Computed values

We ran PET-OMat-S (machine-learned potential) on CsReCl6 [R-3] (remark: without LO-TO splitting) and found that its highest optical phonon frequency at Γ is 360 1/cm.
When TiRh5 [Cmmm] (+2% uniaxial strain along [001]) is calculated with DFT-HSE06 (remark: without LO-TO splitting), the highest optical phonon frequency at Γ is 268 1/cm.
When Br3ClK2Pd [Amm2] is calculated with DFT-r2SCAN (remark: without LO-TO splitting), the highest optical phonon frequency at Γ is 295 1/cm.
When Cu3AsS4 [P-43m] (+0.8% biaxial strain in the (001) plane) is calculated with DFT-PBEsol (remark: without LO-TO splitting), the highest optical phonon frequency at Γ is 328 1/cm.
When CoGeIrMn [F-43m] (pressure: 12 GPa) is calculated with PET-OMat-S (machine-learned potential) (remark: without LO-TO splitting), the highest optical phonon frequency at Γ is 264 1/cm.
We ran DFT-HSE06 on Al2InNP2 [Cm] (remark: without LO-TO splitting) and found that its highest optical phonon frequency at Γ is 651 1/cm.
When ordered ZnS0.75Se0.25 [P-4m2] (pressure: 4 GPa) is calculated with DFT-HSE06 (remark: without LO-TO splitting), the highest optical phonon frequency at Γ is 348 1/cm.
When Mo2SSe2Te [Pm] ((001)-plane biaxial strain: +2%, cell clamped out of plane) is calculated with r2SCAN+D3(BJ) (remark: without LO-TO splitting), the highest optical phonon frequency at Γ is 392 1/cm.